DFT results

1. phosphorus, O at a substitutional site in a sheet, 1 in 48: r2SCAN+D4 energy of substitution -0.55 eV
2. metacinnabar (mercury sulfide), Zr dopant on a Hg site, 1 in 16: DFT-r2SCAN energy of substitution -2.43 eV
3. C40 molybdenum disilicide, Cu dopant on a Mo site, 1 in 9: DFT-PBEsol energy of substitution 3.44 eV
4. Al$_{3}$Ni$_{2}$Sc (P6$_{3}$/mmc, hexagonal), Cu dopant on a Ni site, 1 in 16: DFT (LDA) (remark: doubtful: it includes the strain energy of another functional's geometry) energy of substitution 0.98 eV
5. Hf3Zr5N8 (R-3m), Ti substituting for Zr (site 3 of 3), 1 in 10: DFT-PBEsol energy of substitution 0.41 eV
6. CuHfInPd (F$\bar{4}$3m, cubic), Mn dopant on a Pd site, 1 in 8: MACE-MPA-0 (machine-learned potential) energy of substitution 1.78 eV
7. AlLaNi (P2$_{1}$/c, monoclinic), Zn dopant on an Al site, 1 in 8: DFT-PBEsol energy of substitution 0.56 eV
8. perovskite YGaO3 (Pnma), Se substituting for O (4-fold site), 1 in 24: DFT-r2SCAN energy of substitution 6.15 eV
9. BPd$_{3}$ (Pnma, orthorhombic), Co dopant on a Pd site (14-fold site), 1 in 24: DFT-HSE06 energy of substitution 0.48 eV
10. hexagonal Sb2Te (P-3m1), P substituting for Sb (site 2 of 3), 1 in 24: DFT-HSE06 (remark: doubtful: it includes the strain energy of another functional's geometry) energy of substitution 0.90 eV
11. CoGa$_{6}$Ni$_{2}$ (P$\bar{3}$m1, trigonal), Li dopant on a Ni site, 1 in 8: DFT-HSE06 (remark: doubtful: it includes the strain energy of another functional's geometry) energy of substitution 1.15 eV
12. Mo$_{3}$S$_{6}$Se$_{2}$Sn (P3m1, trigonal), N dopant on a S site (site 2 of 6), 1 in 18: r2SCAN+rVV10 energy of substitution 2.21 eV
13. Fe2CoGaC (P2/m), S substituting for C, 1 in 6: PET-OMat-S (machine-learned potential) energy of substitution 1.07 eV
14. CoMnSn$_{4}$ (C2/m, monoclinic), Rh dopant on a Co site, 1 in 4: vdW-DF2 (remark: doubtful: it includes the strain energy of another functional's geometry) energy of substitution -1.29 eV
15. Rh3Pt4Pd (C2/m), Ag substituting for Rh (next to 8 Pt and 4 Rh), 1 in 12: PET-MAD-S 1.6 (machine-learned potential) energy of substitution 0.44 eV
16. AgCdCuGeSe$_{4}$ (I$\bar{4}$, tetragonal), Tl dopant on a Cd site, 1 in 4: DFT-r2SCAN energy of substitution 1.08 eV
17. SrRh2P2 (P3221), Ir substituting for Rh (site 2 of 2), 1 in 12: r2SCAN+rVV10 energy of substitution 0.14 eV
18. CaIrAl4Si2 (P4/mmm), Mg substituting for Ca, 1 in 4: DFT-HSE06 energy of substitution 2.00 eV
19. AlCoTi (P6$_{3}$/mmc, hexagonal), Ga dopant on an Al site (site 1 of 2), 1 in 12: DFT-PBEsol energy of substitution 0.03 eV
20. LiLa2FeO6 (R-3), Bi substituting for Fe, 1 in 4: DFT-HSE06 (remark: not the ground state) energy of substitution 2.21 eV
21. LaPt$_{4}$Zn$_{6}$ (P$\bar{6}$m2, hexagonal), Ag dopant on a Zn site (11-fold site), 1 in 18: rev-vdW-DF2 (remark: doubtful: it includes the strain energy of another functional's geometry) energy of substitution 0.92 eV
22. langasite-type Al$_{3}$Ca$_{3}$NbO$_{14}$Si$_{2}$, Ga dopant on an Al site, 1 in 6: DFT-HSE06 energy of substitution 2.96 eV
23. Ca$_{2}$GaIr$_{2}$Si (P4mm, tetragonal), Y dopant on a Ca site (8-fold site), 1 in 8: SevenNet-l3i5 (machine-learned potential) energy of substitution -0.37 eV
24. MoNbS$_{2}$Se$_{2}$ (P3m1, trigonal), I dopant on a Se site (next to 3 Nb), 1 in 8: r2SCAN+D3(BJ) energy of substitution 0.07 eV
25. Au5Ag (P-6m2), Zn substituting for Ag, 1 in 4: DFT-PBEsol (remark: doubtful) energy of substitution -0.41 eV
26. Zr2AgSe4 (I41/amd), Li substituting for Ag, 1 in 4: DFT-PBEsol energy of substitution -1.89 eV
27. L12 Ir$_{3}$V, Cu dopant on a vanadium site, 1 in 8: DFT-r2SCAN (remark: doubtful) energy of substitution 2.45 eV
28. AgPt$_{2}$ (I4/mmm, tetragonal), Au dopant on a Pt site, 1 in 18: r2SCAN+SOC (remark: doubtful: it includes the strain energy of another functional's geometry) energy of substitution 0.01 eV
29. AlPt$_{3}$ (I4/mcm, tetragonal), Cr dopant on an Al site, 1 in 8: DFT-r2SCAN energy of substitution 2.10 eV
30. ordered Sr$_{2}$Sb$_{0.5}$As$_{0.5}$ (P4/mmm, tetragonal), Y dopant on a Sr site, 1 in 16: DFT-PBEsol energy of substitution 0.71 eV
31. Ba$_{2}$Ga$_{4}$Pd$_{3}$Sn (C222, orthorhombic), Zn dopant on a Ga site (site 1 of 3), 1 in 12: rev-vdW-DF2 (remark: doubtful: it includes the strain energy of another functional's geometry) energy of substitution 0.28 eV
32. CoTi$_{3}$Zn$_{2}$ (P4/mmm, tetragonal), Ni dopant on a Co site, 1 in 4: PET-OMat-S (machine-learned potential) energy of substitution 0.04 eV